Within r²SCAN+SOC, a neutral Ba interstitial in BaSrPd2Ga2 (P-3m1) (24-atom cell) is found to have a near-Fermi-level density of states (DOS, window half-width ≈ 0.4 eV) of 0.611 states/eV per atom.

Within HISS, Y3Ag2Al7 (C2/m) is found to have a near-Fermi-level density of states (DOS, window half-width ≈ 0.4 eV) of 0.277 states/eV per atom.

Neutral antisite Bi on the As sublattice in Sc₄AsSb₂Bi (P2/m) (periodic cell with 32 atoms) was studied in DFT-r2SCAN, where its near-Fermi-level density of states (DOS, window half-width ≈ 0.4 eV) equals 0.171 states/eV per atom.

Within DFT-r2SCAN, Gd substituting for La (12-fold site) in La3Cu (P4/mmm) (1 in 24) is found to have a near-Fermi-level density of states (DOS, window half-width ≈ 0.4 eV) of 1.234 states/eV per atom, a spin polarisation in the vicinity of the Fermi level of 0.18 %, a total magnetization of the cell of 8.955 Bohr magnetons and a maximum local spin moment of 8.197 Bohr magnetons.

ordered RhZn₂Ge₀.₅Si₀.₅ (P6̄m2) was studied in DFT-r2SCAN, where its near-Fermi-level density of states (DOS, window half-width ≈ 0.4 eV) equals 0.188 states/eV per atom.

Within SCAN, L12 TiAl3 (Pm-3m) is found to have a near-Fermi-level density of states (DOS, window half-width ≈ 0.4 eV) of 0.530 states/eV per atom.

CrPt₆In (P4/mmm) was studied in DFT-HSE06, where its near-Fermi-level density of states (DOS, window half-width ≈ 0.4 eV) equals 0.530 states/eV per atom, its spin polarisation in the vicinity of the Fermi level equals 36.00 % and its maximum local spin moment equals 3.133 Bohr magnetons.

Within GAM, a neutral Al self-interstitial in La₂Pt₄AlSi₃ (C222) (periodic cell with 30 atoms) is found to have a near-Fermi-level density of states (DOS, window half-width ≈ 0.4 eV) of 0.468 states/eV per atom.

Within rev-vdW-DF2, IrPt₂Al₃ (I4/mmm) is found to have a near-Fermi-level density of states (DOS, window half-width ≈ 0.4 eV) of 0.227 states/eV per atom.

Within DFT-r2SCAN, Ni₃AgIn₂ (P6̄m2) is found to have a near-Fermi-level density of states (DOS, window half-width ≈ 0.4 eV) of 0.701 states/eV per atom.

Chevrel phase CaMo₆Se₈ was studied in DFT-r2SCAN, where its near-Fermi-level density of states (DOS, window half-width ≈ 0.4 eV) equals 0.393 states/eV per atom.

Within DFT-HSE06, the neutral vanadium vacancy in VCr₃ (Cmcm) (periodic cell with 32 atoms) is found to have a near-Fermi-level density of states (DOS, window half-width ≈ 0.4 eV) of 0.503 states/eV per atom.